Compound  Space group  Theory  Remark  Result
CaHf2Ir2  I4/mmm  PET-OMat-S (machine-learned potential)  -  shear modulus (Hill average) 34.14 GPa; Young's modulus (Hill average) 93.21 GPa; elastic constant C11 152.1 GPa; elastic constant C12 103.7 GPa; elastic constant C13 87.04 GPa; elastic constant C33 175.3 GPa
Sc₄Hf₃Zr₃Co₄  P1̄  PET-OMat-S (machine-learned potential)  -  shear modulus (Hill average) 32.42 GPa; Young's modulus (Hill average) 86.67 GPa; highest zone-centre vibration of the computed cell 200.9 cm⁻¹; energy of mixing from Sc2Zr3Co2 and Sc2Hf3Co2 in the C2/m structure 1.271 meV/atom; Poisson's ratio (Hill average) 0.337; longitudinal speed of sound in a polycrystal 4.198 km/s
Cd2HgSSe2  Cmc21  Stillinger-Weber (force field)  -  shear modulus (Hill average) 29.14 GPa; Young's modulus (Hill average) 74.61 GPa; Poisson's ratio (Hill average) 0.280; longitudinal speed of sound in a polycrystal 3.877 km/s; transverse speed of sound in a polycrystal 2.142 km/s; elastic Debye temperature 237.4 K
CaPdAg  Imma  PET-OMat-S (machine-learned potential)  -  shear modulus (Hill average) 28.34 GPa; Young's modulus (Hill average) 75.45 GPa; Poisson's ratio (Hill average) 0.331; longitudinal speed of sound in a polycrystal 4.068 km/s; transverse speed of sound in a polycrystal 2.045 km/s; elastic Debye temperature 248.4 K
ScSbSe2S  Pm  PET-OMat-S+D3(BJ) (machine-learned potential)  -  shear modulus (Hill average) 17.98 GPa; Young's modulus (Hill average) 46.22 GPa; highest zone-centre vibration of the computed cell 287.4 cm⁻¹; energy of mixing from ScSbSe3 and ScSbS3 in the P21/m structure 5.834 meV/atom; Poisson's ratio (Hill average) 0.285
CsBeCl3  C2/m  PET-OMat-S (machine-learned potential)  -  shear modulus (Hill average) 3.98 GPa; Young's modulus (Hill average) 10.39 GPa; Poisson's ratio (Hill average) 0.306; longitudinal speed of sound in a polycrystal 2.308 km/s; transverse speed of sound in a polycrystal 1.221 km/s; elastic Debye temperature 129.5 K
Nb₂Rh  I4/mcm  PET-MAD-S 1.6 (machine-learned potential)  -  shear modulus (Hill average) 51.14 GPa; Young's modulus (Hill average) 141.0 GPa; elastic constant C11 256.3 GPa; elastic constant C12 148.2 GPa; elastic constant C13 157.9 GPa; elastic constant C33 302.4 GPa
Ti9Zn3CN2  P-3m1  PET-MAD-S 1.6 (machine-learned potential)  -  shear modulus (Hill average) 54.67 GPa; Young's modulus (Hill average) 146.6 GPa; highest zone-centre vibration of the computed cell 736.8 cm⁻¹; energy of mixing from Ti3ZnN and Ti3ZnC in the Pm-3m structure -4.408 meV/atom; Poisson's ratio (Hill average) 0.341; longitudinal speed of sound in a polycrystal 6.497 km/s
Ru₂OsP₁₂  P1  PBEsol  -  shear modulus (Hill average) 112.4 GPa; Young's modulus (Hill average) 275.6 GPa; highest zone-centre vibration of the computed cell 529.0 cm⁻¹; median energy of the optical transitions 3.957 eV; energy of mixing from OsP4 and RuP4 in the P-1 structure 0.590 meV/atom; Poisson's ratio (Hill average) 0.226
Ta₄V₄Pd  Cm  PET-OMat-S (machine-learned potential)  -  shear modulus (Hill average) 49.03 GPa; Young's modulus (Hill average) 135.0 GPa; highest zone-centre vibration of the computed cell 250.6 cm⁻¹; energy of mixing from Ta8Pd and V8Pd in the I4/mmm structure 35.87 meV/atom; Poisson's ratio (Hill average) 0.377; longitudinal speed of sound in a polycrystal 4.538 km/s
Mg3ZnAg2F10  Cm  PET-MAD-S 1.6 (machine-learned potential)  -  shear modulus (Hill average) 27.48 GPa; Young's modulus (Hill average) 73.49 GPa; highest zone-centre vibration of the computed cell 522.4 cm⁻¹; energy of mixing from Mg2AgF5 and Zn2AgF5 in the Cmcm structure 1.264 meV/atom; Poisson's ratio (Hill average) 0.337; longitudinal speed of sound in a polycrystal 4.962 km/s
TaNbW2Co6Ni6  Imm2  PET-OMat-S (machine-learned potential)  -  shear modulus (Hill average) 110.1 GPa; Young's modulus (Hill average) 286.0 GPa; highest zone-centre vibration of the computed cell 287.3 cm⁻¹; energy of mixing from TaWCo3Ni3 and NbWCo3Ni3 in the Amm2 structure 0.032 meV/atom; Poisson's ratio (Hill average) 0.299; longitudinal speed of sound in a polycrystal 5.717 km/s
Gd₂Pd₄SiGe₃  Amm2  SevenNet-0 (machine-learned potential)  -  shear modulus (Hill average) 24.50 GPa; Young's modulus (Hill average) 68.51 GPa; highest zone-centre vibration of the computed cell 321.0 cm⁻¹; energy of mixing from GdPd2Si2 and GdPd2Ge2 in the I4/mmm structure -13.04 meV/atom; Poisson's ratio (Hill average) 0.398; longitudinal speed of sound in a polycrystal 4.050 km/s
Ag₂HgGeSeTe₃  Cm  PET-MAD-S 1.6 (machine-learned potential)  -  shear modulus (Hill average) 12.54 GPa; Young's modulus (Hill average) 34.27 GPa; Poisson's ratio (Hill average) 0.366; longitudinal speed of sound in a polycrystal 3.046 km/s; transverse speed of sound in a polycrystal 1.399 km/s; elastic Debye temperature 149.7 K
Ti4Cu3PtAl8  I4/mmm  MACE-MPA-0 (machine-learned potential)  doubtful: it relaxed to a cell whose proportions differ from the given one's by over 8%  shear modulus (Hill average) 65.12 GPa; Young's modulus (Hill average) 168.1 GPa; highest zone-centre vibration of the computed cell 309.5 cm⁻¹; energy of mixing from TiCuAl2 and TiPtAl2 in the P4/mmm structure -15.30 meV/atom; Poisson's ratio (Hill average) 0.290; longitudinal speed of sound in a polycrystal 6.283 km/s
CsScCdBr₆  P312  PET-MAD-S 1.6 (machine-learned potential)  -  shear modulus (Hill average) 6.26 GPa; Young's modulus (Hill average) 16.78 GPa; elastic constant C11 29.28 GPa; elastic constant C12 13.90 GPa; elastic constant C13 12.74 GPa; elastic constant C33 21.38 GPa